Simulation summary

* V2AlC [R3m]: EV93 density of states within about 0.2 eV of the Fermi level 0.542 states/eV per atom, mean Fermi velocity 3.199 10⁵ m/s
* Ba2Pd4AuP3 (barium palladium gold phosphide) [P-4m2]: DFT (PBEsol) density of states within about 0.2 eV of the Fermi level 0.481 states/eV per atom